Simulation summary

With PBEsol, we obtain for cubic TiHfF6 (No. 225) (remark: doubtful: the cell is unstable against strain in DFT) a shear modulus (Hill average) of 31.22 GPa, a Young's modulus (Hill average) of 83.68 GPa, an elastic constant C11 of 223.6 GPa, an elastic constant C12 of 19.02 GPa, an elastic constant C44 of 9.94 GPa and a Poisson's ratio (Hill average) of 0.340. With HSEsol, we obtain for triclinic C3H6N8 (No. 2) (at 1.5 GPa) a calculated band gap of 5.2 eV.